Simulation summary

CoSi$_2$ (Fm$\bar{3}$m), cleavage through a sheet of Sn on Si sites in the (111) plane, fluorite-type structure, 2.05 Sn per nm² (1 per 4 primitive surface cells), charge-neutral cell, cleaved between atomic planes 1.53 Å apart, Si-terminated on both sides | RPBE on rescaled r²SCAN geometries (remark: not checked against measurements) | E$_{seg}$ per Sn atom (bulk → relaxed cleavage surface, negative values weaken cohesion): -1.76 eV | relative change in relaxed work of separation with respect to the pure crystal: -21.4 % | ideal work of separation to form two relaxed surfaces: 2.06 J m⁻²